We ran PBEsol on HfO2: polar orthorhombic HfO2 with 1 N, 1 Zr and 3 H added, and 1 Hf and 1 O removed, in charge state +2, structure d41cff and found that its energy from the start is -0.21 eV.
When Si: the Si(001) surface with 2 B, 1 Si and 3 H added, structure 212733 is calculated with PBEsol, the energy from the start is -0.63 eV.
When SiC: 4H-SiC with 2 C added and 1 Si removed, structure 8dca1e is calculated with PBEsol, the energy from the start is -0.70 eV.
When ZrO2: monoclinic ZrO2 with 1 C and 2 Si added, and 2 Zr removed, structure bc2750 is calculated with PBEsol, the energy from the start is -0.93 eV.